r²SCAN+rVV10 gives the band of the rock of CH3 bonded to N (mixed with the antisymmetric deformation of CH3 bonded to N; the highest in wavenumber of 3 such; 3 modes per cell) at the reacting site after the step Ge-H* + Hf(NMe2)4 → Ge-Hf(NMe2)3* + HNMe2 on H-terminated Ge(100)-(2×1) (one H per dimer atom) (1.3 nm² cell) (remark: not checked against measurements; the product may have lower forms) a per-cell infrared absorption intensity for light polarized normal to the surface of 14 km/mol. rev-vdW-DF2 gives CH₃CHOH adsorbed on Ru(0001) precovered with trimethylenemethane at 2.9 per nm² (1.02 nm² cell, tmm: trimethylenemethane) an oxygen–hydrogen bond length in the adsorbate of 0.98 Å. hybrid DFT (HSE06) gives an interstitial cobalt atom (Coᵢ) in diamond cubic Si (charge 0, spin 1/2, about D3d symmetry) (remark: not HSE06's ground state) a total spin population on the Co atoms of 1.20 electrons and a total spin population on the Si atoms of -0.20 electrons. DFT-PBEsol predicts that rocksalt SrO with 2 Sr replaced by Ba in a supercell of 16 formula units (one quasi-random cell, stress-free, space group Fmmm) (remark: not checked against measurements) has a min. optical phonon freq. at Γ (32 atoms/cell, no NAC) of 85 1/cm and a highest long-wavelength optical phonon frequency (32-atom cell, no longitudinal-transverse splitting) of 422 1/cm. PBEsol on HSE06 geometries gives the chlorine-nitrogen pair (ClO–NO) in m-ZrO₂ (charge +1, spin 1/2, on the O site with 3 Zr at a mean 2.09 Å and the O site with 3 Zr at a mean 2.09 Å, about C1 symmetry, nucleus: Zr with 6 O at 2.06 to 2.30 Å and 1 N at 2.16 Å, 2.16 Å from the atom with the most spin) (remark: this charge is never the stable one) a CQ(⁹¹Zr) of -23.1 MHz and a local spin population from Voronoi analysis of 0.009 electrons. RPBE//rev-vdW-DF2 gives CH₂OH(a) → CHOH(a) + H(a) on the Ir(100) facet (remark: the saddle is mainly another motion than the bond's breaking) a reaction barrier measured from the adsorbed reactant of 0.24 eV. DFT (r2SCAN) predicts that a Ga atom (bonded to 5 O; 2.73 Å from the defect) at interstitial H (charge -1; as a hydroxyl; nearest metals Zn at 2.4 Å, Zn at 2.6 Å, Ga at 2.7 Å, In at 2.7 Å and In at 3.0 Å) in amorphous mixed oxide of indium, gallium and zinc in the atomic proportions 3:2:1 (remark: not checked against measurements; a learned potential made the glass; metals trap two of the electrons, and in HSE06 such forms are almost never as stable as charge +1; includes a lasting rearrangement of the glass; without the cell's charged background, about 0.2 eV higher per unit of positive charge; with the core hole its sign may differ) has an initial-state Ga 1s core-level shift (CLS) from the mean Ga binding energy in the defect-free film of 0.28 eV and an initial-state contribution to the Ga 1s binding energy shift, referenced to the same atom with no defect present of -0.18 eV. r²SCAN+rVV10 gives the reaction B-N-H* + AlCl3 → B-N-AlCl2* + HCl (next cycle's ligand exchange; following N-H* + BCl3 → N-BCl2* + HCl and then N-BCl2* + NH3 → N-BCl(NH2)* + HCl and then N-BCl(NH2)* + NH3 → N-B(NH2)2* + HCl; the grafted B is bonded to one NH of the surface) on (0001) face of β-Si₃N₄ bearing 6.0 NH₂ and 6.0 NH per 100 Å² (1.50 nm² cell) (remark: this method missed its lab check on barriers) an activation energy Ea measured from the adsorbed state of 0.81 eV, a transition state energy ETS referenced to the non-interacting reactants of -1.46 eV, a back-reaction barrier from the surface-bound products of 0.01 eV and an effective barrier with desorption included (largest climb from any state to a later one along the reaction path) of 1.26 eV. LAK on r²SCAN geometries predicts that an O atom (bonded to 3 In and 1 Zn; 3.22 Å from the defect) at an O vacancy (charge +2; the missing O was bonded to 2 In, 1 Ga and 1 Zn; nearest metals Ga at 1.6 Å, Zn at 1.9 Å, In at 2.5 Å, In at 2.7 Å and In at 3.3 Å) in amorphous mixed oxide of indium, gallium and zinc in the atomic proportions 2:1:2 (remark: such values missed their lab check; a learned potential made the glass; includes a lasting rearrangement of the glass) has a nuclear quadrupole coupling constant C_Q of ¹⁷O of -2.00 MHz. hybrid DFT (HSE06) predicts that a Si vacancy near the interface of Si2N2O on Si(001) (3.5 Å into the Si from interface 2, at a site bonded to 4 Si) (remark: one site in one model; its rebonding leaves an atom further out short of a bond) has a net spin moment, q = +2 of 0.00 Bohr magnetons and a d_min(Si–Si) across the vacancy, q = +2 of 2.42 Å. DFT (r2SCAN) predicts that an O atom (bonded to 1 In, 1 Ga and 1 Zn at 1.85 to 2.24 Å) in amorphous mixed oxide of indium, gallium and zinc in the atomic proportions 1:3:6 (defect-free, quenched sample 6) (remark: such values missed their lab check; a learned potential made the glass) has a nuclear quadrupole coupling constant C_Q of ¹⁷O of 5.56 MHz and an asymmetry parameter of the nuclear quadrupole interaction of 0.12. hybrid DFT (HSE06) gives Ga on Al's site next to Si on Al's site in θ-Al2O3 in C2/m (charge 0, spin 1/2, on the Al site with 4 O at a mean 1.77 Å and the Al site with 4 O at a mean 1.77 Å, about C1 symmetry, nucleus: O with 1 Si at 1.68 Å and 2 Al at 1.90 to 1.95 Å, 1.68 Å from the atom with the most spin) (remark: this charge is never the stable one) a smallest-magnitude principal value of the ¹⁷O hyperfine tensor of -81.5 MHz, a ¹⁷O A-tensor eigenvalue of intermediate magnitude of -82.0 MHz, a principal component of A(¹⁷O) with the largest absolute value of -103 MHz and a core-polarisation term of the isotropic ¹⁷O HFCC of 3.97 MHz. LAK with a full core hole on r²SCAN geometries predicts that an O atom (neighbours Ga at 1.81 Å (which has 4 O), Ga at 1.84 Å (4 O), Zn at 2.04 Å (4 O)) in amorphous Ga-Zn mixed oxide with a molar Ga-to-Zn ratio of 2:1 (defect-free, quenched sample 1, 1 eV broadening, energy scale calibrated to ZnO's measured peak) (remark: such values missed their lab check; a learned potential made the glass) has an O K-edge absorption onset at a cross section of 0.25 Mb of 532.69 eV, an O K-edge XAS intensity-weighted average energy (IWAE, 528–548 eV) of 538.67 eV, a location of the 1st of 3 maxima in the O K-edge absorption cross-section of 535.0 eV, an absorption peak position E_peak at the O K edge (peak 2 of 3) of 539.0 eV and an energy of the 3rd of 3 absorption maxima at the oxygen K edge of 543.8 eV. PBEsol ΔSCF on r²SCAN+rVV10 geometries gives an N atom (bonded to 2 C and Zr, and to Hf of the surface; N-C 1.46 to 1.47 Å, N-Zr 2.30 Å, N-surface Hf 2.30 Å) of intact adsorbed ZrCp(NMe2)3 on HfO₂(1̄11) (monoclinic, clean surface) (coverage 0.76 per nm²) (remark: not checked against measurements) a N 1s chemical shift relative to N bonded to 2 C and Zr in gaseous cyclopentadienyltris(dimethylamido)zirconium, averaged over 3 such atoms of 0.08 eV. r²SCAN+rVV10 predicts that initially bare a-InGaZnO₄ with 3.4 HF adsorbed per nm² (1.16 nm² cell) (remark: a rebuilt layer, which a real surface needn't reach; one patch of a glass that a learned potential made) has an initial mean Bader charge of surface Zn later bonded to 1 added F of 1.28 e, a q_Zn from Bader analysis, averaged over surface Zn with 1 bonded added F, after modification of 1.37 e, a dbb(Zn–O), mean over intact back bonds, before modification, surface Zn bonded to 1 added F of 1.912 Å and an average backbond length to O after the modification for surface Zn bound to 1 of the added F (intact backbonds only) of 1.945 Å. RPBE//r²SCAN+rVV10 gives the reaction H2S(g) → S(surface) + H2(g) on S-covered Au(100) at a coverage of 11.9 S atoms/nm², starting from the clean surface (1.34 nm² cell) (remark: r2SCAN+rVV10 missed its lab check; a rebuilt layer, which a real surface needn't reach) a ΔEr averaged over coverage from 0 to this value of 0.12 eV.